DFT results

DFT (PBEsol) run on MgCd2Zn2O5 in P1, -1% biaxial strain in the (001) plane (remark: doubtful: it relaxed to a cell whose proportions differ from the given one's by over 8%) finished: electron effective mass m* = 0.11 m₀